According to a mean-field microkinetic model on r2SCAN+rVV10//rev-vdW-DF2 (worse than guessing on published processes), CoSi-on-CoSi(100) thermal ALD (Co/Si-terminated starting surface, Co(CO)3(NO) pulse then SiH4 pulse) (doses: 10 Pa for 2 s then 100 Pa for 10 s, with 5 s purges) (remark: this model missed its lab check; growth from the precursor alone may be false; the model has no sink for the precursor's carbon, so any that stays limits growth; saturation is unsure, as dense layers rebuild the surface; the slab's lower magnetic state isn't used; self-limited growth, off the film's composition, with solid SiO2 favoured; the precursor alone deposits more if its residues can form a compound; not yet steady) has a net Co growth per cycle (300 °C) of 11 atoms/nm² and a net Si growth per cycle (300 °C) of 22 atoms/nm².
At the level of a mean-field microkinetic model on rev-vdW-DF2 (worse than guessing on published processes), thermal ALD of Co films on the (0001) surface of Co with Co(EtCp)2 as precursor and HCOOH as coreactant (doses: 10 Pa for 2 s then 100 Pa for 10 s, with 5 s purges) (remark: this model missed its lab check; may miss an oxide, with no Hubbard U; the model has no sink for the precursor's carbon, so any that stays limits growth; saturation is unsure, as dense layers rebuild the surface; no growth of Co, with solid C favoured; that may be false, as this functional puts deposition too far uphill) shows a net Co growth per cycle (100 °C) of 0.00 atoms/nm² and a net Co growth per cycle (200 °C) of 0.00 atoms/nm².